| Compound | Space group | System | Theory | Remark | Result |
|---|---|---|---|---|---|
| B2 CaSe | - | - | MS-B86bl | - | hole eff. mass (directional harmonic avg.) 0.346 m_e |
| W2Mo2SSe7 | P3m1 | - | GFN1-xTB (tight binding) | doubtful: it relaxed to a cell whose proportions differ from the given one's by over 8% | hole eff. mass (directional harmonic avg.) 0.899 m_e |
| K2AgAuTe2 | C2/m | - | DFT-LDA | - | hole eff. mass (directional harmonic avg.) 0.501 m_e |
| Cs5AuAsP | R-3m | R-3m order with 100% unlike pairs | r²SCAN | - | hole eff. mass (directional harmonic avg.) 0.768 m_e; ΔE relative to the R3m configuration -0.010 meV per atom |
| LiNb3O8 | P21/c | - | GGA-PBEsol | doubtful | hole eff. mass (directional harmonic avg.) 2.205 m_e |
| Li2AgF3 | P-3m1 | - | GGA-PBEsol | doubtful | hole eff. mass (directional harmonic avg.) 2.867 m_e |
| Ga2STe2 | Imm2 | -0.75% biaxial strain in the (100) plane | r²SCAN | doubtful: two programs disagree under PBEsol | hole eff. mass (directional harmonic avg.) 0.381 m_e |
| Zr4Rh4SbAs3 | P-43m | -2.25% uniaxial strain along [001] | OFR2 | - | hole eff. mass (directional harmonic avg.) 0.365 m_e |
| MgHg2Be2S5 | I-4m2 | - | revTPSS | - | hole eff. mass (directional harmonic avg.) 0.455 m_e |
| CS2 | Cmce | - | mTASK | doubtful | hole eff. mass (directional harmonic avg.) 2.284 m_e |
| POBr3 | Aem2 | - | r2SCAN+D3(BJ) | doubtful | hole eff. mass (directional harmonic avg.) 2.140 m_e |
| C10H10Br4N2Pt | C2/m | - | rVV10 | doubtful | hole eff. mass (directional harmonic avg.) 2.684 m_e |
| Ga4TeSe3 | P6_3mc | +1.5% uniaxial strain along [1-100], other dimensions held | rev-vdW-DF2 | doubtful: the gap is so narrow that the bands may be inverted | hole eff. mass (directional harmonic avg.) 0.107 m_e |
| Ge2Bi2S2Te3 | R3m | - | rev-vdW-DF2 | - | hole eff. mass (directional harmonic avg.) 0.413 m_e |
| C14H24Si2 | C2/m | at 1.5 GPa | AK13 | doubtful | hole eff. mass (directional harmonic avg.) 4.149 m_e |
| SnHgZn2S4 | I-42m | -2% biaxial strain in the (001) plane | GGA-PBEsol | - | hole eff. mass (directional harmonic avg.) 1.440 m_e; E(ε) − E(0) 3.175 meV per atom; mean biaxial stress (tension positive) -1.043 GPa |
| C4H4N8O2 | P2_1/c | - | r²SCAN | - | hole eff. mass (directional harmonic avg.) 3.663 m_e |
| CaBeSbH | P3m1 | - | PBEsol+D3(BJ) | - | hole eff. mass (directional harmonic avg.) 1.366 m_e |
| Cd4PbS5 | R3m | - | r²SCAN | - | hole eff. mass (directional harmonic avg.) 1.219 m_e |
| O3-type NaCoO2 | - | - | WC | - | hole eff. mass (directional harmonic avg.) 4.375 m_e |
| Rb2TaSBr5 | I4mm | on the lattice of Cs2TaSBr5 | GGA-PBEsol | doubtful | hole eff. mass (directional harmonic avg.) 1.362 m_e |
| C6Br4F8N2O6 | P-1 | - | r2SCAN+D3(BJ) | doubtful | hole eff. mass (directional harmonic avg.) 3.746 m_e |
| PbCd4Te5 | R3m | - | vdW-DF-C09 | doubtful | hole eff. mass (directional harmonic avg.) 0.337 m_e |
| Ba2LaTaO6 | R-3 | +1.5% uniaxial strain along [1-100], other dimensions held | rSCAN | doubtful | hole eff. mass (directional harmonic avg.) 1.818 m_e |